According to HSE06 hybrid DFT, LaPdAg<sub>2</sub>In<sub>4</sub>(10-10) (space group #166) (6.7 Å film) has a calculated bandgap energy of 0.00 eV.
According to HSE06 hybrid DFT, a neutral hydrogen interstitial defect in Ca<sub>2</sub>Rh<sub>3</sub>As (space group #166) (24-atom cell) has an electronic density of states near the Fermi level (within about 0.4 eV) of 0.363 states/eV per atom.
At the HSE06 hybrid DFT level, TiV<sub>2</sub>Nb<sub>2</sub>Cr<sub>2</sub> (space group #12) shows a volume of 14.4 Å³ per atom.
At the vdW-DF3-opt2 level, Hg<sub>3</sub>Zn<sub>2</sub>Te<sub>5</sub>(100) (space group #5) (5.0 Å film) (remark: doubtful: it includes the strain energy of another functional's geometry) shows a surface energy σ of 0.39 J m-2.